GGA-PBEsol predicts that L10 PdPt has a ρ_calc of 17.00 g/cm³, an average nearest-neighbor distance ⟨dNN⟩ of 2.749 Å, a mean separation ⟨d⟩ between palladium and its 12 closest neighbors of 2.751 Å and a mean separation ⟨d⟩ between platinum and its 12 closest neighbors of 2.751 Å.
DFT-LDA gives Pb2HfZrS6 [Pmc21] a ρ_calc of 6.572 g/cm³, an average nearest-neighbor distance ⟨dNN⟩ of 2.545 Å, a unit-cell edge length a of 3.701 Å, a cell length b of 13.60 Å, a unit-cell parameter c of 8.798 Å and a mean separation ⟨d⟩ between zirconium and its 6 closest neighbors of 2.532 Å.